hybrid DFT (HSE06) gives Sn₂AuAg₃ (P3̄m1) a cell volume per atom of 20.2 Å³/atom.
hybrid DFT (HSE06) predicts that AlGa₂P₂As (P3̄m1) (at 1.5 GPa) has a cell volume per atom of 17.0 Å³/atom.